Computed values

With PBEsol, we obtain for TiTaCo6 (P4/mmm) (remark: doubtful: it includes the strain energy of another functional's geometry) a ΔHf of -0.3 eV/atom.